BiNbO4 in I41/a, neutral Nb-on-Bi antisite, 24-atom cell by PBEsol+DMFT => maximum dynamically screened moment of a d shell in the paramagnetic state 1.765 Bohr magnetons, largest instantaneous d-shell magnetic moment 2.051 Bohr magnetons
V8CdIr7 in C2/m, No. 12, two solute atoms far from each other by TM => DOS near EF (about ±0.4 eV) 0.910 states/eV per atom
HfSb in P2_13, No. 198 by LDA => formation energy per atom -0.6 eV per atom
MnNi6Ga in P4/mmm, No. 123 by r2SCAN => cell parameter a 3.563 Å, c-axis lattice parameter 7.020 Å, volumetric mass density 8.883 g/cm3, average nearest-neighbor distance ⟨dNN⟩ 2.497 Å, average distance from Ga to its 12 nearest neighbors 2.503 Å
Zn2HgBiI3 in Pm by PBEsol (remark: doubtful: the cell and its end members may not have kept one structure) => Hg3BiI3–Zn3BiI3 mixing energy (Pm endmembers as reference) -3.735 meV per atom
La5NS4 in R-3m, No. 166 by PBEsol => lowest ω_opt(Γ) (< 0 if imaginary) 62.68 cm⁻¹
Hf3Cu4Si2(10-10) in P-62m, No. 189, d_slab = 21.6 Å by HSE06 (remark: doubtful: it includes the strain energy of another functional's geometry) => specific surface energy 2.4 J/m^2
ordered Hg0.6Zn0.4Se0.2Te0.8 in Imm2, No. 44, neutral V_Hg (site 2 of 3), 30-atom host supercell, chemical potentials taken from the elemental phases by PBEsol+D3(BJ) (remark: doubtful: it includes the strain energy of another functional's geometry) => defect formation energy 2.4 eV